Simulation summary

formula; space group; system; theory; remark; result
cubic ordered Mg₀.₁₂₅Cd₀.₈₇₅Te; No. 216; Te-on-Cd antisite defect, site 4b at 0.5 0.5 0.5, in the growth that favours it most; r²SCAN+rVV10 with HSE06 band edges; -; midgap formation energy 1.62 eV
trigonal BaMg₂Sb₂; No. 164; (10-11) slab, Mg termination above Sb, from the bulk band edges; r²SCAN+rVV10; -; CBM depth below vacuum 2.70 eV
monoclinic RhAt₃; No. 12; -; r²SCAN+rVV10; -; "χ (monolayer) 4.07 eV; overall nucleus-to-nucleus thickness of the 2D sheet 3.14 Å; lattice strain on going from bulk to free-standing monolayer -0.2 %; interlayer distance in the bulk crystal 6.64 Å; shortest interlayer contact 4.10 Å"
orthorhombic SrRh₂O₄; No. 59; (0 1 1) slab, half a plane of O termination above Sr, from the bulk band edges; HSE06; -; CBM depth below vacuum 2.28 eV
tetragonal Al₂CS; No. 122; Si atom occupying an Al lattice site; HSE06; -; "E(0/1+) - E_VBM 2.48 eV; E_CBM - E(0/1+) 0.05 eV"
cubic ordered Mg₀.₁₂₅Zn₀.₈₇₅Se; No. 216; Mg vacancy; r²SCAN with HSE06 band edges; further charges may be stable; "E(2-/1-) - E_VBM 1.09 eV; E_CBM - E(2-/1-) 1.40 eV"
Cu2Ti0.5La0.5In; Fm-3m; random alloy; r²SCAN; -; mean atomic volume 17.6 Å³/atom
Y0.933Ni0.067N; Fm-3m; random alloy; r²SCAN; -; "mixing energy 58.4 meV atom⁻¹; alloy interaction parameter 1.877 eV per shared site; net magnetic spin moment μ_spin 0.05 Bohr magnetons per atom; mass density 5.82 g/cm3; relative volume of mixing ΔV_mix/V_Vegard 1.6 %"
Sc6C2NS3; C2/m; (131) surface, ending in 3 Sc over C2NS3; r²SCAN; -; isotropic part of the surface stress tensor (positive for tension) 2.4 N/m
layered perovskite Sr₂MoO₄; No. 139; (0 0 1) slab, O termination above Sr; r²SCAN; -; μ_loc (topmost Mo atoms) 0.85 Bohr magnetons
Ag2HgGeS4; Pc; Al on Ge's site, in the growth that favours it most; r²SCAN with HSE06 band edges; -; "E_f(q = +1, EF = E_VBM) 1.22 eV; E_f(q = 0, EF = E_VBM) 1.13 eV; E_f(q = -1, EF = E_VBM) 1.19 eV"
Ca₀.₉Ba₀.₁WO₄; No. 88; randomly mixed alloy; r²SCAN; -; "mean nearest-neighbor Ba–O bond distance 2.65 Å; mean nearest-neighbor Ca–O bond distance 2.47 Å"